Cl-substituted γ-InSe (R3m, 2% Cl on the Se site, 3.4×10²⁰ cm⁻³) (bulk layered compound, periodically repeated neutral dopant, 3-fold In-coordinated site in the top half of its layer along z, undoped r2SCAN+rVV10 lattice parameters, scalar-relativistic) was studied in LAK on r2SCAN+rVV10 geometries (remark: the same calculation in HSE06 missed its lab check; the sampled k-points may miss some valleys), where its rise of the absorption edge (undoped host with as many electrons in jellium) equals 0.695 eV, its optical effective mass (undoped host with as many electrons in jellium) equals 0.321 m_e and its unscreened plasma energy (undoped host with as many electrons in jellium) equals 1.21 eV.
GaAlAs2 (P-4m2) at a substitutional Zn doping level of 1.4×10²¹/cm³ (12.5% of Al positions) (ordered alloy, neutral dopants in a periodic supercell, undoped r2SCAN lattice parameters, without SOC) was studied in r2SCAN (remark: the same calculation in HSE06 missed its lab check), where its rise of the absorption edge equals 0.266 eV, its optical effective mass of the holes equals 0.506 m_e and its unscreened plasma energy equals 1.93 eV.